| Compound | System | Method | Remark | Energy of mixing from NiO and CdO as such sheets [meV/atom] |
|---|---|---|---|---|
| CdNi3O4 | sheet | GGA-PBEsol | doubtful: it includes the strain energy of another functional's geometry | 65.87 |
| CdNiO$_2$ | two-dimensional crystal | PET-OMat-S (machine-learned potential) | doubtful: the cell and its end members may not have kept one structure | 143.1 |